Simulation summary

According to HSE06 on r2SCAN geometries, a Ga atom (bonded to 5 O; 3.76 Å from the defect) at an O vacancy with one H 2.9 Å away (charge -1; as H on metal; the missing O was bonded to 4 Ga; the metals nearest to the vacant site are Ga at 1.4 Å, Ga at 1.5 Å, Ga at 2.4 Å, Ga at 3.5 Å and Ga at 3.8 Å) in amorphous In-Ga oxide (In:Ga = 1:5) (remark: such values missed their lab check; a learned potential made the glass; metals trap two of the electrons, and in HSE06 such forms are almost never as stable as charge +1) has a quadrupole coupling C_Q of ⁷¹Ga of -26.3 MHz.

According to LAK on r2SCAN geometries, a Ga atom (bonded to 4 O; to 5 O without the defect; 2.33 Å from the defect) at interstitial H (charge +1; as a hydroxyl; nearest metals Ga at 2.3 Å, Ga at 2.3 Å, Ga at 2.5 Å, Ga at 2.5 Å and Ga at 3.1 Å) in glassy Ga₂O₃ (remark: such values missed their lab check; a learned potential made the glass; the sign means little, as η is near 1) has a quadrupole coupling C_Q of ⁷¹Ga of -15.7 MHz.

According to DFT-r2SCAN, a Ga atom (bonded to 5 O; 3.92 Å from the defect) at interstitial H (charge -1; as H on metal; nearest metals Ga at 1.5 Å, Ga at 2.5 Å, Ga at 2.8 Å, Ga at 2.9 Å and Ga at 2.9 Å) in Ga-Zn-O in the amorphous phase (Ga:Zn at. ratio 5:1) (remark: such values missed their lab check; a learned potential made the glass; usually not the lowest form at this charge; includes a lasting rearrangement of the glass) has a quadrupole coupling C_Q of ⁷¹Ga of -12.7 MHz and a field-gradient asymmetry η of 0.63.

According to HSE06 on r2SCAN geometries, a Ga atom (bonded to 4 O at 1.83 to 1.88 Å) in amorphous In-Ga oxide (In:Ga = 1:2) (defect-free, quenched sample 8) (remark: such values missed their lab check; a learned potential made the glass) has a quadrupole coupling C_Q of ⁷¹Ga of -12.8 MHz.

According to DFT-r2SCAN, a Ga atom (neighbours O at 1.83, 1.87 and 1.92 Å; H at 1.65 Å; nearest metal Ga at 3.09 Å; 1.62 Å from the defect) at an O vacancy holding one H (charge -1; as H on metal; the missing O was bonded to 2 Ga and 2 Zn; nearest metals Ga at 1.6 Å, Ga at 2.1 Å, Zn at 2.4 Å, Zn at 3.3 Å and Zn at 3.4 Å) in Ga-Zn-O in the amorphous phase (Ga:Zn at. ratio 2:1) (remark: such values missed their lab check; a learned potential made the glass; metals trap two of the electrons; includes a lasting rearrangement of the glass) has a quadrupole coupling C_Q of ⁷¹Ga of 12.9 MHz and a field-gradient asymmetry η of 0.82.